{"formula": "Pb4Li4YGdCa2", "sg": "#12", "xc": "DFT (r2SCAN)", "electronic density of states near the Fermi level (within about 0.4 eV) [states/eV per atom]": 0.387, "spin polarization P close to the Fermi level [%]": -4.03, "largest atomic spin magnetic moment [Bohr magnetons]": 7.206, "CaYLi2Pb2–CaGdLi2Pb2 mixing energy (P-3m1 endmembers as reference) [meV/atom]": -0.224}
{"formula": "ordered Cd0.75Zn0.25S0.75Se0.25", "sg": "#38", "case": "neutral vacant S site (next to 3 Cd and 1 Zn), 32-atom host supercell, chemical potentials taken from the elemental phases", "xc": "hybrid DFT (HSE06)", "formation energy [eV]": 2.5}